Calculated properties

When hexagonal ZrPdSi (space group P-62m) is calculated with HSE06 (remark: doubtful: it includes the strain energy of another functional's geometry), the formation energy is -1.10 eV atom⁻¹.

We ran PET-MAD-S 1.6 (machine-learned potential) on tetragonal ScNb4Cu (space group P4/mmm) and found that its formation energy is 0.15 eV atom⁻¹.